Within r²SCAN, ordered Sr₂Al₀.₅Ga₁.₅O₅ (space group Fmm2, orthorhombic) is found to have a lowest optical phonon at the zone centre (negative if imaginary) of 25.82 cm⁻¹, a mean electronic relative permittivity of 3.595 and a long-wavelength refractive index (mean over directions) of 1.896.

Within SevenNet-l3i5 (machine-learned potential), Cu₂MgGeS₂Te₂ (space group Fmm2, orthorhombic) is found to have a lowest optical phonon at the zone centre (negative if imaginary) of 43.31 cm⁻¹.

Within PET-OMAD-S (machine-learned potential), ordered YHf₀.₅Ti₁.₅Ir₂ (space group C222, orthorhombic) (+1.6% uniaxial strain along [100], other dimensions held) is found to have a lowest optical phonon at the zone centre (negative if imaginary) of 55.76 cm⁻¹.

B7NAs6 (space group R3) was studied in r²SCAN, where its lowest optical phonon at the zone centre (negative if imaginary) equals 195.2 cm⁻¹, its mean electronic relative permittivity equals 9.255, its long-wavelength refractive index (mean over directions) equals 3.042 and its birefringence (extraordinary less ordinary index) equals 0.012.